DFT results

PBEsol predicts that AsBrFe2 (space group R-3m, rhombohedral) (on the lattice of Fe2PBr) has a net magnetization of 0.51 μ_B/atom.
PBE predicts that BrNV (space group P-3m1, trigonal) has a net magnetization of 0.17 μ_B/atom.
LDA predicts that Mn2Sb2Y (space group P-3m1, trigonal) (at 6 GPa) has a net magnetization of 0.00 μ_B/atom.
PBE+D3(BJ) gives S4Se4VW3 (space group P3m1, trigonal) (on the lattice of TaW3S4Se4) a net magnetization of 0.07 μ_B/atom.
PBE+U predicts that AgCoLa4O8 (space group Cmmm, orthorhombic) has a net magnetization of 0.00 μ_B/atom.
LDA gives FeSe (space group Cmme, orthorhombic) (+1.5% uniaxial strain along [010]) a net magnetization of 0.00 μ_B/atom.
PBEsol gives DyTaO4 (space group P2/c) (+2% biaxial strain in the (010) plane, other dimensions held) a net magnetization of 0.83 μ_B/atom.
r²SCAN predicts that CoMnNi6 (space group R-3m, rhombohedral) (at 16 GPa) has a net magnetization of 1.13 μ_B/atom.